r2SCAN run on WUCN (space group Pnma, orthorhombic), Ni_{i} center finished: binding energy of one added Ni atom = -3.91 eV, volume that one added Ni atom takes up = 14.4 Å³, change of the cell's net moment with one Ni atom added = 0.37 μB